tetragonal In1 Mg5 Pd1 [P4/mmm] by PBEsol+SOC -> calculated E<sub>g</sub> 0.00 eV
tetragonal B2 N1 Ni2 Sr1 [I4/mmm], lattice fixed to that of SrRh<sub>2</sub>B<sub>2</sub>N by HSE -> calculated E<sub>g</sub> 0.00 eV
cubic Hf3 Pb1 [Pm-3m] by HISS -> calculated E<sub>g</sub> 0.00 eV
tetragonal ordered CsO<sub>4</sub>I<sub>0.5</sub>Br<sub>0.5</sub> [I-4m2] by HSE -> calculated E<sub>g</sub> 4.64 eV